{"formula": "cubic Zn5NiSe8", "sg": "#216", "xc": "PET-OMat-S (machine-learned potential)", "formation energy per atom [eV/atom]": -0.27}
{"formula": "triclinic MnFeAu4Ag12", "sg": "#2", "xc": "r²SCAN", "remark": "doubtful: it includes the strain energy of another functional's geometry", "formation energy per atom [eV/atom]": 0.00}